Calculated properties

| crystal | space group | theory | hydrogenic acceptor ionization energy EA [meV] | hydrogenic acceptor radius [Å] | hydrogenic donor ionization energy ED [meV] | orbit radius of a donor electron in the hydrogenic model [Å] | static dielectric constant for point-charge screening |
|---|---|---|---|---|---|---|---|
| CaSnSe2 | R-3m | r2SCAN+rVV10 | 2.60 | 68.2 | 2.56 | 70.2 | 41.0 |
| ordered Cs0.5Rb0.5H | Fm-3m | r2SCAN+rVV10 | 83.45 | 7.7 | 62.74 | 10.2 | 11.2 |